Simulation summary

ScAl3N4 (Pm-3m)
functional: r2SCAN
calculated band gap: 2.6 eV

monoclinic Cd$_{2}$ZnCl$_{6}$ (C2/m), isolated sheet, 1 monolayer
functional: PET-OMat-S+D3(BJ) (machine-learned potential)
energy of formation: -1.3 eV per atom

ZrTiSi2 (Pmc21)
functional: optB86b-vdW
density of states within about 0.4 eV of the Fermi level: 0.371 states/eV per atom

HfTiO4 (P21), (001) surface, 5.0 Å film
functional: PBEsol
electron affinity: 2.0 eV